Calculated properties

When perovskite-phase BaZrO3 with 2 yttrium substituted for barium and 1 barium vacancy for every 8 formula units (lowest-energy configuration found, zero stress, space group Pmm2) is calculated with r2SCAN+rVV10 (remark: not checked against measurements), the relative contribution of O orbitals to the VB edge is 0.96, the Zr-projected weight of the conduction band edge is 0.83, the O-projected weight of the conduction band edge is 0.10 and the Ba-projected weight of the conduction band edge is 0.05.
We ran r2SCAN on HSE06 geometries on W on Hf's site next to interstitial H in HfZrO4 (space group Pc) (polar orthorhombic phase, Hf and Zr in alternate (001) planes, charge -1, spin 1, about C1 symmetry, nucleus: O with 1 W at 2.14 Å, 2 Zr at 2.14 to 2.23 Å and 1 Hf at 2.28 Å, 2.14 Å from the atom with the most spin) and found that its ¹⁷O NQCC is -1.61 MHz and its ∫(ρ↑ − ρ↓) dV over the atom's Voronoi cell is 0.087 electrons.
We ran HSE06-D3(BJ)//r2SCAN+rVV10 on the etch step (*NH)2(*O)SiF + H2O(g) → (*NH)2SiF(OH) + *OH (H2O breaking the Si-O back bond) on amorphous Si2N2O with NH2, OH and NH surface densities of 1.7, 3.4 and 3.4 nm⁻², respectively (initial-state bond distances at the Si site: 1.59 Å to F, 1.64 Å to O, 1.69 and 1.71 Å to N, with the 1.64 Å bond breaking, surface cell of 1.18 nm²) (remark: not checked against measurements; its edge-sharing tetrahedra may be unusually reactive; one patch of a glass that a learned potential made; one site of one small amorphous model; the surface is metastable, as it has a lower form) and found that its energy change on forming the product from the separated reactants is -0.50 eV.
When the band of the skeletal bend at N bonded to two Al and two C (mixed with the symmetric Al-N stretch of N bonded to two Al and two C; one mode per cell) at the reacting site before the step SiMe3* → SiMe2* + Me* (earlier: SiMe3(NMe2) dissociates at its bond to NMe2) on uncovered (111) face of aluminum (supercell cross-section 1.1 nm²) is calculated with rev-vdW-DF2 (remark: such values missed their lab check in r2SCAN+rVV10), the ν̃_harm is 494 1/cm.